Computed values

Formula & Symmetry & System & Method & Remark & Result \\
\hline
Ge2PbC3 & P3m1 & neutral Ge vacancy (site 2 of 2), 24-atom cell & PBEsol & - & DOS near E$_{F}$ (about ±0.4 eV) 0.273 states/eV per atom \\
beta-MoGe2 & I4/mmm & neutral C interstitial, 27-atom cell & r2SCAN & - & DOS near E$_{F}$ (about ±0.4 eV) 0.238 states/eV per atom \\
ordered Hf$_{0.5}$Ti$_{0.5}$C & R$\bar{3}$m, no. 166 & - & rSCAN & - & DOS near E$_{F}$ (about ±0.4 eV) 0.138 states/eV per atom \\
BaSrTa2O6 & P4/mmm & N substituting for O (site 1 of 3), 16.7% N & PW91+SOC & doubtful & DOS near E$_{F}$ (about ±0.4 eV) 0.192 states/eV per atom \\
TaW$_{2}$MoS$_{8}$ & Pmm2, no. 25 & Nb-on-W substitution (Nb$_{W}$) (site 1 of 2), x_Nb = 12.5% & GFN1-xTB (tight binding) & - & DOS near E$_{F}$ (about ±0.4 eV) 0.379 states/eV per atom \\
Zr$_{2}$Fe & I4/mcm, no. 140 & Mn-on-Fe substitution (Mn$_{Fe}$), x_Mn = 12.5% & PBEsol & - & DOS near E$_{F}$ (about ±0.4 eV) 1.113 states/eV per atom \\
WMo$_{2}$ & C2/m, no. 12 & Pb-on-Mo substitution (Pb$_{Mo}$) (next to 4 Mo and 4 W), x_Pb = 4.17% & PBEsol & - & DOS near E$_{F}$ (about ±0.4 eV) 0.549 states/eV per atom \\
Ta$_{6}$C$_{2}$N & P312, no. 149 & B-on-C substitution (B$_{C}$) (site 1 of 2), 1/6 substitution & r2SCAN & - & DOS near E$_{F}$ (about ±0.4 eV) 0.324 states/eV per atom \\
TiSTe & - & sheet, under +3% of biaxial strain in its plane & PBEsol & - & DOS near E$_{F}$ (about ±0.4 eV) 0.385 states/eV per atom \\
NbVC$_{2}$ & R$\bar{3}$m, no. 166 & neutral vacant Nb site (Va$_{Nb}$), 28-atom supercell & PBEsol & - & DOS near E$_{F}$ (about ±0.4 eV) 0.390 states/eV per atom \\
HgPb$_{2}$SnS$_{4}$ & P2/m, no. 10 & - & r2SCAN & - & DOS near E$_{F}$ (about ±0.4 eV) 0.138 states/eV per atom; frequency of the highest optical mode at Γ in the computed cell 238.6 cm^-1 \\
TiCoSi & P$\bar{6}$2m, no. 189 & - & LDA (VWN) & - & DOS near E$_{F}$ (about ±0.4 eV) 0.750 states/eV per atom \\
L10 PdAu & P4/mmm & - & PBEsol & doubtful & DOS near E$_{F}$ (about ±0.4 eV) 0.718 states/eV per atom; ΔH$_{mix}$ from the Fm$\bar{3}$m end members Pd and Au -79.94 meV/atom \\
MgCu2-type ScNi$_{2}$ & - & Ti-on-Sc substitution (Ti$_{Sc}$), 1/8 substitution & r2SCAN & - & DOS near E$_{F}$ (about ±0.4 eV) 0.836 states/eV per atom \\
CoNi$_{2}$S$_{4}$ & Fddd, no. 70 & Al-on-Co substitution (Al$_{Co}$), 1/4 substitution & r2SCAN & - & DOS near E$_{F}$ (about ±0.4 eV) 0.527 states/eV per atom \\
A15 Nb$_{3}$Al & - & Zn-on-Al substitution (Zn$_{Al}$), 1/8 substitution & PBEsol & - & DOS near E$_{F}$ (about ±0.4 eV) 1.262 states/eV per atom \\